(010)-oriented AsPSiZn surface [Cc, monoclinic], film 7.7 angstroms in thickness
functional: AM05
CBM depth below vacuum: 4.39 eV

CSi4 [C2/m, monoclinic]
functional: RPBE
average DOS within approximately ±0.4 eV of the Fermi level: 0.310 states/eV per atom

(100)-oriented FeB-type zirconium monosilicide surface, film 3.5 angstroms in thickness
functional: GGA-PBEsol
calculated E_gap: 0.00 eV
lab value: bulk ZrSi (B27, Pnma): band gap = 0 eV (metallic, no gap)

(111)-oriented L12 Fe3Ga surface [Pm-3m, cubic], film 4.2 angstroms in thickness
functional: GGA-PBEsol
calculated E_gap: 0.00 eV